Computed values

Within PBEsol+D3(BJ), a neutral Al self-interstitial in monoclinic InAl$_5$Sb$_6$ in Pm, #6 (24-atom cell, μ$_i$ = μ$_i$(pure element)) (remark: doubtful: it includes the strain energy of another functional's geometry) is found to have a defect formation energy of 2.04 eV.
A neutral Mg vacancy (next to 3 S and 1 Se) in Mg2Zn3S4Se in Cm (30-atom cell, from the pure elements) was studied in MACE-MPA-0 (machine-learned potential), where its defect formation energy equals 4.66 eV.
A neutral H interstitial in La5Zn3 in P4/mmm (32-atom cell, Zn-rich) was studied in MACE-MPA-0 (machine-learned potential), where its defect formation energy equals -0.89 eV.
A neutral vacancy on the S sublattice in orthorhombic LuSBr in Pmmn, #59 (24-atom cell, μ$_i$ = μ$_i$(pure element)) was studied in DFT (PBEsol) (remark: doubtful: it includes the strain energy of another functional's geometry), where its defect formation energy equals 4.86 eV.
Within r2SCAN+SOC, a neutral vacancy on the Pt sublattice (site 2 of 4) in tetragonal Ca$_2$Pt$_7$CuP$_3$ in I-4m2, #119 (26-atom cell, μ$_i$ = μ$_i$(pure element)) (remark: doubtful: it includes the strain energy of another functional's geometry) is found to have a defect formation energy of 1.69 eV.
Neutral antisite Si on the Mo sublattice (6-fold site) in monoclinic Mo$_{10}$Si$_5$P in C2, #5 (32-atom cell, μ$_i$ = μ$_i$(pure element)) was studied in DFT (r2SCAN), where its defect formation energy equals 0.76 eV.
Neutral antisite S on the Sn sublattice (site 2 of 2) in trigonal TiSnS$_4$ in P3m1, #156 (36-atom cell, μ$_i$ = μ$_i$(pure element)) was studied in r2SCAN+D3(BJ), where its defect formation energy equals 2.99 eV.
Within DFT (PBEsol), a neutral vacancy on the Ge sublattice in orthorhombic SiGeO$_4$ in Cmmm, #65 (24-atom cell, μ$_i$ = μ$_i$(pure element)) is found to have a defect formation energy of 10.92 eV.
Within DFT (r2SCAN), a neutral Cu interstitial defect in monoclinic K$_2$AcBiSe$_4$ in P2/m, #10 (32-atom cell, μ$_i$ = μ$_i$(pure element)) is found to have a defect formation energy of 1.61 eV.
A neutral Ar interstitial defect in hexagonal LaIr$_6$Sn$_4$ in P-6m2, #187 (33-atom cell, μ$_i$ = μ$_i$(pure element)) was studied in DFT (PBEsol), where its defect formation energy equals 6.92 eV.
Within TM, a neutral Si vacancy in CaCo2SiP in I4mm (25-atom cell, from the pure elements) (remark: doubtful: it includes the strain energy of another functional's geometry) is found to have a defect formation energy of 3.24 eV.
Within PET-OMat-S (machine-learned potential), a neutral Hf self-interstitial in tetragonal CuHf$_2$Bi$_3$ in P-4m2, #115 (24-atom cell, μ$_i$ = μ$_i$(pure element)) is found to have a defect formation energy of 1.33 eV.